Crystal & Case & Functional & Remark & Computed change in the gap between the host-like VBM and CBM on doping [eV] \\
\hline
InSb (F-43m) with Sc on 3.12% of the In sites (4.5×10²⁰ cm⁻³) & periodic array of neutral dopants, at the undoped r2SCAN+rVV10 lattice, no spin-orbit coupling & DFT-r2SCAN & the same calculation in HSE06 missed its lab check & 0.166 \\